According to PBE, Al2Y (Fd-3m) has a cell parameter a of 7.874 angstrom, a calculated density of 3.888 g/cm3, an average nearest-neighbor distance of 2.944 angstrom, a distance from aluminum to the closest atom in its first coordination shell of 2.784 angstrom and a distance from aluminum to the furthest atom in its first coordination sphere of 2.784 angstrom. In experiments on Al2Y (Fd-3m), a = 7.843 Å (Cu2Mg type) and the density is 3.933 g/cm³ (X-ray density).
At the PBEsol level, Cu5Ni2 (C2/m) (+1.2% biaxial strain in the (001) plane) shows a cell parameter a of 8.373 angstrom, a unit-cell edge length b of 2.526 angstrom, a c lattice constant of 7.366 angstrom, a calculated density of 9.309 g/cm3, an average nearest-neighbor distance of 2.478 angstrom and a distance from copper to the closest atom in its first coordination shell of 2.477 angstrom.